optPBE-vdW run on In2SeS (space group P2/m), (100) surface plane, 9.3 Å thick finished: work function φ = 5.15 eV
mBEEF run on Ba2N6BrCl (space group Pm) finished: CBM effective mass = 1.08 m_0
DD-r2SCANH run on 1T-platinum disulfide, Bi_Pt defect, 1 out of 9 finished: calculated max. energy gap near EF = 0.456 eV, calculated energy separation between the highest filled and lowest empty states = 0.451 eV, total magnetization of the cell = 1 μ_B, maximum spin magnetic moment on a single atom = 0.107 μ_B [expt.: undoped PtS2 (P-3m1): band gap 0.95 eV]
GGA-PBEsol run on MgGa5 (space group C2/m), (110) surface plane, 14.7 Å thick finished: nearest-neighbor distance averaged over all atoms = 2.716 angstrom, film thickness (nucleus to nucleus) = 12.82 angstrom, shortest nearest-neighbor distance = 2.661 angstrom
GGA-PBEsol run on HfNi9Si2 (space group P4/mmm), neutral Hf-on-Si antisite, 48-atom cell finished: density of electronic states g(E) within roughly 0.4 eV on either side of the Fermi level = 0.509 states/eV per atom
r²SCAN run on Mg2ZnNiO4 (space group Pm) finished: calculated E_gap = 0.63 eV
r2SCAN+SOC run on Ru2In3Pb (space group Fmmm) finished: atomic volume = 21.6 A^3/atom
r²SCAN run on Ti4WRu3 (space group P4/mmm), (110) surface plane, 10.8 Å thick finished: γ_surf = 2.84 J/m^2
optB88-vdW run on LuTlPo2 (space group R-3m) finished: elastic stiffness coefficient c33 = 52.53 GPa, elastic stiffness coefficient c44 = 26.14 GPa, VRH Poisson's ratio = 0.252, vL (polycrystal) = 2.552 km/s, transverse acoustic velocity vT in polycrystalline form = 1.469 km/s, θD from elastic constants = 146.5 K
DFT-LDA run on Ti4SiC2S (space group P-6m2) finished: density of electronic states g(E) within roughly 0.4 eV on either side of the Fermi level = 0.369 states/eV per atom
DFT-LDA run on Ga3AlP2Sb2 (space group Pmm2), neutral Sb_P defect (next to 2 Al and 2 Ga), 32-atom supercell finished: calculated max. energy gap near EF = 0.214 eV, calculated energy separation between the highest filled and lowest empty states = 0.214 eV
rMS-RPBEl run on D022 niobium trialuminide, Sb_Al defect (site 1 of 2), 1 out of 27 finished: density of electronic states g(E) within roughly 0.4 eV on either side of the Fermi level = 0.244 states/eV per atom